## In2 Mg1 P4 Si1 in Pmn2_1, gap: HSE06, wavelength: 589, thickness: 500
an independent-particle absorption spectrum (r2SCAN, shifted to HSE06's gap) results
calculated height of the onset of absorption above the band gap: 0.13 eV
spread of the onset of absorption between polarisations: 0.12 eV
absorption coefficient at 589 nm: 0.00 per μm
limiting solar efficiency of a film 500 nm thick: 11.3 %
refractive index at 589 nm: 3.18
birefringence at 589 nm: 0.077